DFT results

With r2SCAN+rVV10, averaged at 300 K, we obtain for BaMg₂Bi₂ (P3̄m1) an average effective mass of holes of 0.40 mₑ. With r2SCAN, we obtain for CaRhSi₂ (Cmcm) a volume per atom of 18.1 Å3/atom. Calculations on TiNb₂ON₄ (Cmc2₁) with r2SCAN yield a net magnetization of 0.00 μB per atom. Calculations on K₃CoF₆ (Fm3̄m) with r2SCAN+U yield a ρ_calc of 3.06 g cm⁻³ and an energy above the convex hull of competing phases of 26 meV per atom. When it is measured, the density is 3.11 g/cm³ (cubic). Calculations on Ca₄Y₂NiPt (Amm2) with r2SCAN yield a ρ_calc of 4.13 g cm⁻³, an energy above the convex hull of competing phases of 118 meV per atom, an energy of cohesion of 3.69 eV/atom and a N(EF) of 0.87 per eV per atom. With evGW0, we obtain for InTiTaO₆ (P4₂) a computed band gap Eg of 4.44 eV. Calculations on YCoIrB₂ (I4̄m2) with r2SCAN yield a volume per atom of 13.0 Å3/atom. With r2SCAN+rVV10, we obtain for rutile TaO2 (P42/mnm) a width of the transparency window above the lowest plasmon of 0.93 eV, a width of the spectral range with hyperbolic behavior of 1.94 eV, a chroma C* of 1, a lightness in CIE L*a*b* colour space of 67, a CIELAB a* of 0.00 and a b* of 1. Calculations on ZnTeO₄ (P2/c) with a calculation of effective masses (r2SCAN on HSE06's structure, without spin-orbit coupling) yield a smallest principal effective mass of holes of 1.78 mₑ, a largest principal effective mass of holes of 3.81 mₑ, a VB1–VB2 splitting at the VBM of 0.53 eV, a minimum energy separation to the next conduction band for states near the CBM of 3.11 eV and a minimum splitting between the top two valence bands near the VBM of 0.26 eV. Calculations on Cu3Te2Se (Pmm2) with r2SCAN+rVV10 yield a volume per atom of 21.3 Å3/atom. Calculations on YScAl₂ (Fm3̄m) with r2SCAN yield a volume per atom of 21.2 Å3/atom. With r2SCAN, we obtain for RbHgAs (Cmcm) a heat of formation of -0.42 eV/atom.